Task: estimate the hybrid DFT (HSE06) result for a V_N in a stack of (001) m-HfO2 between (111) TiN electrodes (3.5 Å into the electrode, measured from interface 1, bonded to 6×Ti, 6.3×10¹³/cm²) (remark: one site in one model; far spins add noise; not checked against measurements).
Answer: formation energy at the electrode's Fermi level (against N2 molecules) 2.78 eV